Task: estimate the r2SCAN+U result for β-NiC₂O₄.
Answer: number of electrons in occupied 3d states per Ni atom 8.2, occupied Ni 3d band centre relative to the VBM -2.42 eV, number of electrons in occupied 2p states per C atom 1.8, occupied C 2p band centre relative to the VBM -6.67 eV, number of electrons in occupied 2p states per O atom 4.7 and occupied O 2p band centre relative to the VBM -3.77 eV

Task: estimate the r2SCAN+U+rVV10 result for RbMnFe₂Cl₈ in C2/m, no. 12.
Answer: total magnetic moment per atom 0.33 μB/atom

Task: estimate the r2SCAN meta-GGA result for BaPdAu₂In₄ in R3̄m, no. 166.
Answer: electronic density of states N(E_F) with SO coupling 0.46 per eV per atom

Task: estimate the r2SCAN+rVV10 result for Cs₂TeO₃ in P321, no. 150.
Answer: number of electrons in occupied 5p states per Cs atom 5.9, occupied Cs 5p band centre relative to the VBM -6.72 eV, number of electrons in occupied 5s states per Te atom 1.2, occupied Te 5s band centre relative to the VBM -7.95 eV, number of electrons in occupied 5p states per Te atom 2.1 and occupied Te 5p band centre relative to the VBM -3.37 eV

Q: What does r2SCAN meta-GGA give for MgHf₄N₅ in I4/m, no. 87?
A: The reflectivity at 450 nm is 49 %, the reflectivity at 550 nm is 75 %, the reflectivity at 633 nm is 80 % and the reflectivity at 650 nm is 81 %.

Task: estimate the r2SCAN+rVV10 result for La₆CSe₃S₂ in C2/m, no. 12.
Answer: number of electrons in occupied 5d states per La atom 2.0, number of electrons in occupied 4f states per La atom 0.2, E_F-referenced center of mass of the occupied La 4f partial DOS -2.42 eV, number of electrons in occupied 2p states per C atom 3.1, E_F-referenced center of mass of the occupied C 2p partial DOS -1.72 eV and number of electrons in occupied 4p states per Se atom 4.5

Task: estimate the r2SCAN meta-GGA result for SrCa₂Sc₆O₁₂ in P3̄, no. 147.
Answer: elastic tensor component C15 -2.1 GPa

Task: estimate the r2SCAN+U result for Na₂Ni₂O₅ in P1, no. 1.
Answer: formation energy from the elements -1.15 eV per atom

Task: estimate the r2SCAN+U shifted to the HSE06 gap result for Ba₂YCrO₆ in Fm3̄m, no. 225.
Answer: direct absorption coefficient at 589 nm 25 per μm and theoretical maximum power conversion efficiency of a 0.5 μm thick solar cell from direct absorption 25.9 %

Q: What does HSE06 hybrid DFT give for C10H8ClMnN3O2 in P-1?
A: The calculated direct gap E_g^dir is 3.47 eV.

Task: estimate the r2SCAN meta-GGA result for Pt₆CuGa in P4/mmm, no. 123.
Answer: Pt 5d partial density of states at the Fermi level per eV per Pt atom 0.96, Cu 3d partial density of states at the Fermi level per eV per Cu atom 0.49, Ga 4s partial density of states at the Fermi level per eV per Ga atom 0.31 and Ga 4p partial density of states at the Fermi level per eV per Ga atom 0.14

Task: estimate the HSE06 hybrid DFT result for FeWO₄ in Pbcn, no. 60.
Answer: calculated direct gap E_g^dir 2.03 eV and calculated fundamental gap including spin–orbit effects 1.84 eV

Q: What does r2SCAN meta-GGA give for BiMn2GaS6 in P21/m?
A: The calculated fundamental gap including spin–orbit effects is 0.00 eV.

Task: estimate the r2SCAN meta-GGA result for Y₃Pd₄In₄ in Immm, no. 71.
Answer: worst-axis ρ_0λ 23.9 ×10⁻¹⁶ Ω m²

Q: What does r2SCAN meta-GGA give for CaPu₂B₁₀O₁₉ in C2, no. 5?
A: The calculated VBM–CBM gap is 0.98 eV.

Task: estimate the r2SCAN meta-GGA result for La₃Au₂Zn in P4/mmm, no. 123.
Answer: hyperbolic bandwidth 0.00 eV and avg. Im ε_inter for λ from 800 to 2500 nm 36